crystal; space group; system; method; remark; result
amorphous In-Ga-Zn-O (In:Ga:Zn = 2:1:3); -; "In atom (bonded to 6 O; 3.86 Å from the defect) at an O vacancy holding one H (charge -1; as H on metal; the missing O was bonded to 2 In and 2 Zn; nearest metals Zn at 1.8 Å, Zn at 1.9 Å, In at 2.4 Å, In at 3.1 Å and Zn at 3.5 Å)"; r2SCAN meta-GGA; "such values missed their lab check, which had only other elements; a learned potential made the glass; the structure isn't a minimum in HSE06; it may ionize in a larger cell; metals trap two of the electrons, and in HSE06 such forms are almost never as stable as charge +1; the sign means little, as η is near 1"; "quadrupole coupling C_Q of ¹¹⁵In 166 MHz; field-gradient asymmetry η 0.91"
reaction Ni(EtCp)* + H* → Ni* + EtCpH* on Ni/Si-terminated NiSi(010) (axes b < a < c); -; EtCpH: 1-ethylcyclopentadiene; harmonic transition-state theory on optB88-vdW//rev-vdW-DF2; "the same calculation in rev-vdW-DF2 missed its lab check on barriers; the surface itself rearranges; only an estimate, as no saddle converged"; "log10 of the forward rate constant in s⁻¹ (200 °C, per site at unit coverages) -6.6; log10 of the forward rate constant in s⁻¹ (300 °C, per site at unit coverages) -3.0; log10 of the forward rate constant in s⁻¹ (400 °C, per site at unit coverages) -0.5; log10 of the backward rate constant in s⁻¹ (300 °C, per site at unit coverages) -4.8"
cubic Y2O3; No. 206; Cl-for-O substitution (Cl_O), net magnetization 1 μB (q = 0), 2 μB (q = -1); DD-r2SCAN; -; "mass-weighted displacement ΔQ between the charge states (0/-1) 2.82 amu^½ Å; largest displacement of an atom between the charge states (0/-1) 0.15 Å"
CH3C(CH3)NH(ads) on Ni2Al3(10-11) with Al termination; -; -; rev-vdW-DF2; this method missed its lab check on binding energies; "harmonic free energy of adsorption at 10 Pa (200 °C) -0.88 eV; harmonic free energy of adsorption at 10 Pa (300 °C) -0.59 eV; harmonic free energy of adsorption at 10 Pa (400 °C) -0.30 eV"
Al_In + F near the interface of amorphous HfO2 on amorphous In2O3; -; 6.7 angstroms inside the In2O3 (amorphous) from interface 1; HSE06 hybrid DFT; "one site in one model; the glass itself may hold the carrier; includes a wider rearrangement of the stack; involves a charge at which the stack's own anions bond to each other; this method missed its lab check"; "transition level above valence band of amorphous In2O3 (+2/+1) 1.27 eV; transition level above valence band of amorphous In2O3 (+1/-1) 1.72 eV"
Mo; No. 229; random substitution of molybdenum by bromine, N_defects/N_sites = 6.0/100; GGA-PBEsol; -; "density 10.3 g/cm³; volume change from the perfect crystal with as many sites (uncertain by 0.5 points or more) 0.6 %"
6-atom Mn cluster on H-terminated Ru(0001), H in fcc sites at full monolayer coverage; -; lowest-energy isomer identified, without surface reaction; r2SCAN+rVV10; "this method missed its lab check; a larger cell may hold a lower, longer shape; rests on an intact structure that is metastable against reacting with the surface"; "binding energy per atom against isolated adatoms (positive if bound) 0.40 eV; energy to detach one atom as an isolated adatom 0.45 eV; binding energy per atom against free atoms (positive if bound) 3.02 eV; energy to split into adsorbed clusters of 4 and 2 atoms 0.73 eV; energy to split into adsorbed clusters of 3 and 3 atoms 0.55 eV"
GaN(10-10) whose top Ga and N atoms carry one OH and one H respectively, after adsorbing 8.1 HF per nm²; -; reaction HF(g) → HF(surface, split or whole), simulation cell with a 0.99 nm² cross-section parallel to the surface; RPBE//r2SCAN+rVV10; "not checked against measurements; a rebuilt layer, which a real surface needn't reach"; "mean reaction energy (from zero up to this coverage) -0.73 eV; mean reaction energy (from 6.1 per nm² up to this coverage) -0.68 eV"
zinc blende ZnTe; -; P–Cl defect pair (P_Te–Cl_Te), charge 0, Cs symmetry, local vibrational mode: the 7th highest of 9, mostly of atoms other than the defect's P and Cl, in a phonon gap; r2SCAN meta-GGA; its lab check passed, but had no case like this; harmonic wavenumber 148 cm-1
heavily magnesium-doped SiGe (F-43m, 1.5×10²¹ dopant atoms/cm³ on 6.25% of the germanium sites); -; chemically ordered alloy, periodic neutral impurities, r2SCAN lattice of the undoped host, spin-orbit coupling neglected; HSE06 on r2SCAN geometries; "not checked against measurements; its carriers are neither clearly free nor bound"; energy of the conduction valley at L relative to the band edge (undoped host) 0.426 eV
splitting of Si(OSiH3)(CH3)2–OSiH3 (a cluster mimicking low-k organosilica) at the Si–O bond by F⁻ in water; -; 3 extra explicit H2O, [etchant] = 1 M, associative pathway; ωB97M-V/C-PCM//B3LYP-D4; this method missed its lab check; "Gibbs energy barrier at 25 °C (largest rise from the reactants or any minimum reached first) 81.2 kJ/mol; log10 of the Eyring rate per bond in s⁻¹ (25 °C, 1 mol/L of etchant) -1.4"
gas-phase ligand exchange between SiH(CH3)3 and GeH4 to form SiH2(CH3)2 and GeH3CH3; -; -; PW6B95-D3(BJ)//ωB97X-D3(BJ); not checked against measurements; reaction enthalpy at 298 K 16.6 kJ/mol
gas-phase dissociative electron attachment e⁻ + Se(NEtMe)2 → Se(NEtMe) + NEtMe⁻; -; -; PBE0-D3(BJ)//ωB97X-D3(BJ); not checked against measurements; thermochemical threshold energy at 0 K 1.17 eV
gaseous V(NtBu)F3; -; name: (tert-butylimido)trifluorovanadium; binary-encounter-Bethe (BEB) theory on Hartree-Fock orbitals with an ωB97M-V threshold; "not checked against measurements; its ionization threshold is unsure"; "peak total electron-impact ionization cross section 16.6 Å²; electron energy at the peak of the ionization cross section 94 eV"
alpha-Al2O3; -; vacancy–Y defect pair (V_O–Y_Al), N↑ − N↓ equivalent to 0 μB at q = +2 and 1 μB at q = +1, higher-lying local minimum at q = +2; HSE06 hybrid DFT; such energies were too low in their lab check; "vertical emission energy if radiative (electron capture at charge +2) 3.44 eV; vertical photoionization energy (electron release from charge +1) 6.20 eV; vertical emission energy if radiative (hole capture at charge +1) 1.91 eV; vertical photoionization energy (hole release from charge +2) 4.67 eV"
indium gallium oxide (amorphous, 1 In per 2 Ga); -; O atom (neighbours Ga at 1.84 Å (which has 4 O), Ga at 1.88 Å (4 O), Ga at 2.00 Å (6 O)), pristine structure from quench run 8; LAK ΔSCF on r2SCAN geometries; "not checked against measurements; a learned potential made the glass"; core-level O 1s binding-energy shift (relative to its element's mean in the defect-free film) 0.39 eV
2H-MoS2 (P63/mmc) with I on 6.25% of the S sites (2.3×10²¹ cm⁻³); -; bulk layered crystal, periodic array of neutral dopants, at the undoped r2SCAN+rVV10 lattice, no spin-orbit coupling; HSE06 on r2SCAN+rVV10 geometries; not checked against measurements; "Fermi level above the conduction band edge (undoped host with as many electrons in rigid bands) 0.186 eV; density of states at the Fermi level (undoped host with as many electrons in rigid bands) 1.8e+22 per eV per cm³"
amorphous In-Ga-Zn-O (In:Ga:Zn = 1:2:1); -; O atom (bonded to 2 Ga and 1 Zn at 1.80 to 1.97 Å), pristine structure from quench run 8; r2SCAN meta-GGA; "such values missed their lab check; a learned potential made the glass"; "quadrupole coupling C_Q of ¹⁷O 5.55 MHz; field-gradient asymmetry η 0.40"
zinc-blende InSb; F-43m; Ba on In's site; HSE06 hybrid DFT; this method missed its lab check; "highest stable charge 1 e; lowest stable charge 0.00 e"
oxygen vacancy with incorporated sulfur near the interface between amorphous Al2O3 and the amorphous SiO2 beneath it; -; 0.6 angstroms inside the Al2O3 (amorphous) from interface 1; HISS; "one site in one model; shallow levels aren't counted; includes a wider rearrangement of the stack; a more oxidized form may be more stable; its depth differs with its charge"; "stable charge with the Fermi level at the VBM of amorphous Al2O3 3 e; stable charge with the Fermi level at the CBM of amorphous Al2O3 0.00 e"
oxidation of the Si–Ge bond in the SiGe cluster model SiH2(GeH3)-GeH3 by H2O2 in aqueous solution; -; no further explicit waters, etchant at 1 mol/L, one-step oxidation; ωB97M-V/SMD//B3LYP-D4; this method missed its lab check; "Gibbs energy of the reactant complex relative to the separated reactants (25 °C) 25.3 kJ/mol; Gibbs energy of the transition state relative to the separated reactants (Si-O forms, Ge-O forms, Si-Ge breaks and O-O breaks, 25 °C) 163.6 kJ/mol; Gibbs energy of the product complex relative to the separated reactants (25 °C) -409.4 kJ/mol"
germanium adatom on platinum (100); -; -; r2SCAN+rVV10; not checked against measurements; adsorption energy from the free atom (negative if bound) -6.644 eV
indium zinc oxide (amorphous, 1 In per 5 Zn); -; "O atom (neighbours Zn at 1.95 Å (which has 4 O), Zn at 2.02 Å (5 O), Zn at 2.06 Å (5 O), In at 2.29 Å (4 O); 2.26 Å from the defect) at an O vacancy with one H 4.0 Å away (charge -1; as H on metal; the missing O was bonded to 4 Zn; the metals nearest to the vacant site are In at 1.9 Å, Zn at 2.0 Å, Zn at 2.0 Å, Zn at 2.0 Å and In at 3.2 Å)"; HSE06 ΔSCF on r2SCAN geometries; "not checked against measurements; a learned potential made the glass; it may ionize in a larger cell; metals trap two of the electrons, and in HSE06 such forms are almost never as stable as charge +1; without the cell's charged background, about 0.2 eV higher per unit of positive charge"; core-level O 1s binding-energy shift (relative to its element's mean in the defect-free film) -0.83 eV
hydrolysis of the Si-Si bond in SiH(SiH3)2-SiH3 (a cluster model of silicon) in aqueous solution; -; extra explicit H2O: 6, medium: pure water, path: associative, not the lowest found; PBE0-D3(BJ)/SMD//B3LYP-D4; this method missed its lab check; Gibbs energy barrier at 25 °C (largest rise from the reactants or any minimum reached first) 132.5 kJ/mol
SiH2I adsorbed on the Si-terminated CoSi2(111) surface pre-covered by 9.0 Cl nm⁻²; -; 1.12 nm² of surface per periodic cell; optB88-vdW//rev-vdW-DF2; "the same calculation in rev-vdW-DF2 missed its lab check on clean surfaces; the surface itself rearranges; the layer rearranges into a higher form than its reference, and a lower one may exist; may include a further rebuilding of the surface"; "formation energy (against SiH4(g), HI(g) and H2(g)) -0.18 eV; change in adsorption energy from the clean surface (positive if weaker) 1.59 eV"
Cu; No. 225; Bi impurity on the (111) surface, unreconstructed (557) slab with close-packed, square-faceted ledges and 12.4 Å terraces, Bi as a ledge adatom, 1 per 7.6 Å of ledge; GGA-PBEsol; -; "height above the unrelaxed step edge 0.22 Å; offset from the unrelaxed step edge towards the lower terrace 2.25 Å; shortest Bi-Cu distance 2.69 Å"
adsorbate-free Co(0001); -; Cl atom (bonded to 3 Co of the surface) of the adsorbed product of the step AlCl3 → AlCl2* + Cl*, adsorption density 1.19 nm⁻²; RPBE ΔSCF on r2SCAN+rVV10 geometries; "not checked against measurements; the product may have lower forms"; core-level Cl 2p3/2 binding-energy shift (relative to Cl bonded to Al in gaseous AlCl3, after adding the adsorbate-free surface's work function) -2.87 eV
amorphous In-Ga-Zn-O (In:Ga:Zn = 1:4:1); -; "O atom (bonded to 2 In, 1 Ga and 1 Zn; 2.73 Å from the defect) at interstitial H (charge -1; as H on metal; nearest metals Ga at 1.6 Å, Zn at 1.8 Å, Ga at 2.8 Å, Ga at 2.9 Å and In at 3.1 Å)"; r2SCAN meta-GGA; "such values missed their lab check; a learned potential made the glass; usually not the lowest form at this charge; includes a lasting rearrangement of the glass"; "quadrupole coupling C_Q of ¹⁷O 2.80 MHz; field-gradient asymmetry η 0.33"
O vacancy near the interface of monoclinic-phase HfO2(001) on an amorphous SiO2 layer; -; 2.2 Å into the amorphous SiO2 from interface 1, total charge 0, reaction: among the atoms of Si-Si + NH3, a step that breaks Si-Si and N-H and forms Hf-O, Hf-N, Hf-O, Si-O and Si-H; RPBE; "one path at one site in one model; not checked against measurements"; reaction energy (final less initial state) -1.64 eV
HCl-mediated In–N bond scission in the InN model cluster In(OH)2(H2O)-NH2 in water; -; 3 extra explicit H2O, [preassociated etchant] = 1 M, via initial coordination of the entering group to the metal; LC-ωPBE-D3(BJ)/SMD//B3LYP-D4; "this method missed its lab check; the change with temperature is unreliable; the metal has fewer neighbors than in many solids, so may react far more easily than its film; the metal may hold too few waters; ωB97M-V's barriers on metals are below measured ones"; log10 of the Eyring rate per bond in s⁻¹ (80 °C, 1 mol/L of preassociated etchant) 5.2
ZnO:Na (rock salt, 8.33 cation% Na, 4.17% of O sites vacant for charge compensation); -; 0 GPa, Zn44Na4O46 quasirandom supercell, single configuration; r2SCAN+rVV10; not checked against measurements; lattice constant a 4.274 Å
(101)-oriented alpha-cristobalite SiO2 with 4.9 Q3 Si-OH surface sites per nm²; -; "band of the rock of CH3 bonded to C (mixed with the C-C stretch of CH3 bonded to C; the 3rd highest in wavenumber of 3 such; one mode per cell) at the reacting site after the step O-H* + SiMe3(NEt2) → O-SiMe2(NEt2)* + CH4, cell covering 1.6 square nanometres"; r2SCAN+rVV10; the product may have lower forms; share of the named motion in the band 48 %